Computed values

Measurements on V3Sn (Pm-3n) find a formation enthalpy of -66.9 kJ/mol (cubic, 298 K). A15 V3Sn [Pm-3n] was studied in DFT (LDA) (remark: doubtful: it includes the strain energy of another functional's geometry), where its formation energy equals -0.07 eV/atom.
Within PET-OMAD-S+D3(BJ) (machine-learned potential), In4YN5 [I4/m] is found to have a formation energy of -0.38 eV/atom.
Within PET-OMat-S+D3(BJ) (machine-learned potential), InGaSe2 [P-6m2] is found to have a formation energy of -0.51 eV/atom.
Within DFT-PBE, Cu3Ni [R-3m] is found to have a formation energy of 0.01 eV/atom.
Within DFT-r2SCAN, K2NiF4-type MoSr2O4 (remark: doubtful: it includes the strain energy of another functional's geometry) is found to have a formation energy of -2.72 eV/atom.
HfCoLa2O6 [Fm-3m] was studied in DFT-PBE (remark: not the ground state; doubtful: the run may have ended in a false, metastable or unconverged electronic or spin state), where its formation energy equals -2.70 eV/atom.
Within DFT-r2SCAN, CdPbTe2 [I4/mcm] is found to have a formation energy of -0.39 eV/atom.
GaInS3 [R3c] was studied in DFT-PBE, where its formation energy equals -0.49 eV/atom.
LiAuCl2 [R-3m] was studied in DFT-PBE, where its formation energy equals -0.77 eV/atom.
Within rev-vdW-DF2, Ge2Sc2S5 [P-3m1] is found to have a formation energy of -1.26 eV/atom.
Within PET-OMAD-S (machine-learned potential), CdSiNCl [P3m1] (remark: doubtful: it includes the strain energy of another functional's geometry) is found to have a formation energy of -0.10 eV/atom.
LiKBr3 [R-3c] was studied in revPBE+D3(BJ) (remark: doubtful: it includes the strain energy of another functional's geometry), where its formation energy equals -1.46 eV/atom.